Compound  System  Method  Remark  Decimal log of the ratio of uptake rates on oxidized TiN and on SiO<sub>2</sub> at 150 °C
TiN(111), with a full layer of O in the places of the next N, and H on one O in three versus amorphous SiO2 with 4.1 OH per nm²  initial uptake of tricarbonyl(trimethylenemethane)ruthenium after the inhibitor acetic acid (100 Pa; a layer with a one-molecule gap in each cell wherever it stays), precursor at 10 Pa  transition-state theory on optB88-vdW//r2SCAN+rVV10 (no better than guessing on published processes)  r2SCAN+rVV10 missed its lab check on sticking probabilities; first steps on ideal surfaces, not a film's selectivity; one patch of a glass that a learned potential made; the reference surface relaxed to a lower form; the slab has a lower form; this approach missed its lab check on selectivity; uptake on oxidised TiN is rough  -0.9